crystal; space group; system; theory; calculated direct gap Eg,dir [eV]
BaB2GeO6; R-3; +0.75% uniaxial strain along [0001]; DD-RSH-CAM; 8.869